Calculations on the niobium tungsten oxide NbWO₅ (Pmmm, no. 47) with DFT-HSE06 yield a theoretical band-gap energy of 0.00 eV.